Calculated properties

orthorhombic Pca2_1 Hf0.5Zr0.5O2 with Y and Gd on 3.12% and 3.12% of the cation sites and compensating V_O on 1.56% of the O sites, fully relaxed Hf15Zr15YGdO63 supercell, one special quasi-random structure | r²SCAN+rVV10 | average QTAIM atomic charge of Y: 2.25 e | average QTAIM atomic charge of Hf: 2.73 e | average QTAIM atomic charge of Zr: 2.69 e | average QTAIM atomic charge of Gd: 2.18 e | average QTAIM atomic charge of O: -1.36 e
Hf0.5Zr0.5O2 + 3.12 at.% Y + 3.12 at.% Ta (cation basis), orthorhombic Pbca, antipolar, fully relaxed Hf15Zr15YTaO64 supercell, one special quasi-random structure | r²SCAN+rVV10 | average QTAIM atomic charge of Y: 2.25 e | average QTAIM atomic charge of Hf: 2.73 e | average QTAIM atomic charge of Zr: 2.69 e | average QTAIM atomic charge of Ta: 3.04 e | average QTAIM atomic charge of O: -1.35 e
polar o-HfO2 with 6.25% of the cations replaced by Y, placed by filling adjacent cation planes normal to its b axis in turn, and 1.56% of the O sites vacant for compensation, fully relaxed Hf30Y2O63 supercell | r²SCAN+rVV10 | average QTAIM atomic charge of Y: 2.24 e | average QTAIM atomic charge of Hf: 2.73 e | average QTAIM atomic charge of O: -1.37 e
Y:Hf0.5Zr0.5O2 in the antipolar Pbca phase, 6.25 cation% Y, with compensating V_O on 1.56% of O sites, epitaxially strained to the (111) plane of the polar phase at -2% biaxial strain, in its own lowest-energy orientation, single Hf15Zr15Y2O63 SQS | r²SCAN+rVV10 | average QTAIM atomic charge of Y: 2.23 e | average QTAIM atomic charge of Hf: 2.72 e | average QTAIM atomic charge of Zr: 2.68 e | average QTAIM atomic charge of O: -1.36 e
antipolar Pbca phase of Hf0.5Zr0.5O2 with 6.25% of the cations replaced by Y, another 3.12% by Ge and 1.56% of the O atoms removed for charge compensation, fully relaxed Zr15Hf14Y2GeO63 supercell, one special quasi-random structure | r²SCAN+rVV10 | average QTAIM atomic charge of Y: 2.25 e | average QTAIM atomic charge of Hf: 2.72 e | average QTAIM atomic charge of Zr: 2.69 e | average QTAIM atomic charge of Ge: 2.53 e | average QTAIM atomic charge of O: -1.36 e
tetragonal (P42/nmc) ZrO2 with Y on 6.25% of the cation sites and F on 3.12% of the anion sites, stress-free, one quasi-random Zr30Y2O62F2 cell | r²SCAN+rVV10 | average QTAIM atomic charge of Y: 2.27 e | average QTAIM atomic charge of Zr: 2.70 e | average QTAIM atomic charge of O: -1.35 e | average QTAIM atomic charge of F: -0.82 e
antipolar orthorhombic (Pbca) ZrO2 with Y on 6.25% of the cation sites and Nb on 6.25% of the cation sites, clamped to the polar phase's (001) plane at 0% biaxial strain, in its own lowest orientation, one quasi-random Zr28Y2Nb2O64 cell | r²SCAN+rVV10 | average QTAIM atomic charge of Y: 2.25 e | average QTAIM atomic charge of Zr: 2.69 e | average QTAIM atomic charge of Nb: 2.88 e | average QTAIM atomic charge of O: -1.34 e
monoclinic (P21/c) ZrO2 with Y on 6.25% of the cation sites and Ta on 6.25% of the cation sites, stress-free, one quasi-random Zr28Y2Ta2O64 cell | r²SCAN+rVV10 | average QTAIM atomic charge of Y: 2.24 e | average QTAIM atomic charge of Zr: 2.68 e | average QTAIM atomic charge of Ta: 3.03 e | average QTAIM atomic charge of O: -1.34 e
monoclinic ZrO2 (P21/c) alloyed with Y and Ta at 3.12% and 3.12% of the metal sites, respectively, fully relaxed Zr30YTaO64 supercell, one special quasi-random structure | r²SCAN+rVV10 | average QTAIM atomic charge of Y: 2.24 e | average QTAIM atomic charge of Zr: 2.68 e | average QTAIM atomic charge of Ta: 3.03 e | average QTAIM atomic charge of O: -1.34 e
monoclinic (P21/c) ZrO2 with Y on 12.5% of the cation sites and compensating vacancies on 3.12% of the O sites, clamped to the polar phase's (111) plane at +2% biaxial strain, in its own lowest orientation, one quasi-random Zr28Y4O62 cell | r²SCAN+rVV10 | average QTAIM atomic charge of Y: 2.24 e | average QTAIM atomic charge of Zr: 2.67 e | average QTAIM atomic charge of O: -1.35 e
nonpolar Pbcn phase of HfO2 with 6.25% of the cations replaced by Y, 3.12% by Ce and 1.56% of the O atoms removed for charge neutrality, fully relaxed Hf29Y2CeO63 supercell, one special quasi-random structure | r²SCAN+rVV10 | average QTAIM atomic charge of Y: 2.27 e | average QTAIM atomic charge of Hf: 2.73 e | average QTAIM atomic charge of Ce: 2.44 e | average QTAIM atomic charge of O: -1.37 e
Pca21 Y:HfO2 (12.5% Y on the cation sublattice, 3.12% compensating V_O on the O sublattice, dopants filling adjacent (001) cation planes in sequence), fully relaxed Hf28Y4O62 supercell | r²SCAN+rVV10 (remark: a more distorted form of the stress-free polar phase is lower) | average QTAIM atomic charge of Y: 2.24 e | average QTAIM atomic charge of Hf: 2.72 e | average QTAIM atomic charge of O: -1.37 e